Ti3Pd5 (P4/mmm), Y(Pd) defect (next to 5 Pd and 5 Ti), sublattice concentration 1/20 | DFT-HSE06 | substitution energy 1.64 eV